Computed values

## Fe3CoPtNi3 (space group No. 69), neutral iron antisite on the nickel site (site 3 of 3), 32-atom cell, from the pure elements
PBEsol results
defect formation energy: 0.3 eV

## Ti3In3Al2(10-10) surface (space group No. 189), 12.8 Å film
PET-OMat-S (machine-learned potential) results
surface energy: 1.2 J m-2

## Cs2TeO3 (space group No. 143), tellurium-site gallium, 1 in 6
mTASK results
total spin magnetic moment of the cell: 1 μ_B
largest local magnetic moment (spin contribution): 0.320 μ_B

## NbWMo6 (space group No. 123)
PBEsol results
near-Fermi-level density of states (DOS, window half-width ≈ 0.4 eV): 0.518 states/eV per atom